At the r2SCAN meta-GGA level, wadsleyite (Mg₂SiO₄) (Imma) (calculated at 300 K) shows a lattice thermal conductivity within one 100 nm grain (a) of 14 W/(m K), a lattice thermal conductivity within one 100 nm grain (b) of 11 W/(m K) and a lattice thermal conductivity within one 100 nm grain (c) of 9.5 W/(m K).
According to r2SCAN meta-GGA, BaTi₆O₁₃ (P1̄) (calculated at 300 K) has a lattice thermal conductivity within one 100 nm grain (a) of 2.0 W/(m K), a lattice thermal conductivity within one 100 nm grain (b) of 2.0 W/(m K) and a lattice thermal conductivity within one 100 nm grain (c) of 1.8 W/(m K).
According to r²SCAN+U, Ba₂Ni₃O₈ (C2/m) (calculated at 600 K) has a lattice thermal conductivity within one 100 nm grain (a) of 2.5 W/(m K), a lattice thermal conductivity within one 100 nm grain (b) of 3.5 W/(m K) and a lattice thermal conductivity within one 100 nm grain (c) of 4.4 W/(m K).
At the r2SCAN meta-GGA level, Gd(SeO₃)Cl (Pnma) (calculated at 300 K) shows a lattice thermal conductivity within one 100 nm grain (a) of 0.77 W/(m K), a lattice thermal conductivity within one 100 nm grain (b) of 2.4 W/(m K) and a lattice thermal conductivity within one 100 nm grain (c) of 1.3 W/(m K).
At the r2SCAN meta-GGA level, SrYCuSe₂S (Cmcm) (calculated at 300 K) shows a lattice thermal conductivity within one 100 nm grain (a) of 2.4 W/(m K), a lattice thermal conductivity within one 100 nm grain (b) of 0.99 W/(m K) and a lattice thermal conductivity within one 100 nm grain (c) of 1.4 W/(m K).
At the r2SCAN meta-GGA level, V₄Co₅Sb₅ (I4̄) (calculated at 300 K) shows a lattice thermal conductivity within one 100 nm grain (a) of 5.4 W/(m K), a lattice thermal conductivity within one 100 nm grain (b) of 5.4 W/(m K) and a lattice thermal conductivity within one 100 nm grain (c) of 6.6 W/(m K).
At the r2SCAN meta-GGA level, alpha-ZnP₂O₆ (calculated at 300 K) shows a lattice thermal conductivity within one 100 nm grain (a) of 2.1 W/(m K), a lattice thermal conductivity within one 100 nm grain (b) of 2.0 W/(m K) and a lattice thermal conductivity within one 100 nm grain (c) of 6.8 W/(m K).
At the r2SCAN meta-GGA level, BaBiSbO₆ (P3̄1c) (calculated at 300 K) shows a lattice thermal conductivity within one 100 nm grain (a) of 4.3 W/(m K), a lattice thermal conductivity within one 100 nm grain (b) of 4.3 W/(m K) and a lattice thermal conductivity within one 100 nm grain (c) of 2.0 W/(m K).